Calculated properties

When Mn1 Pt12 Sn3 (P4/mmm, tetragonal) is calculated with r²SCAN (remark: the magnetic order is undecided), the largest atomic moment is 4.18 μB, the magnetisation is 0.24 T, the size of the spin polarisation at Fermi level is 6 % and the lead of parallel spins over the best other order is -2 meV per magnetic atom.

When a neutral Ti vacancy (V_Ti) in Cl4 K2 Ti1 (C2/c, monoclinic) (Ti-rich) is calculated with r2SCAN+U, the formation energy is 1.03 eV.

We ran r²SCAN on H1 I5 Mo3 O1 (C2/c, monoclinic) and found that its density is 5.01 g/cm³, its energy above competing phases is 68 meV/atom and its cohesive energy is 3.44 eV/atom.

We ran HSE06 on K1 O8 Pa3 (R-3m, rhombohedral) and found that its calculated least direct gap is 4.68 eV.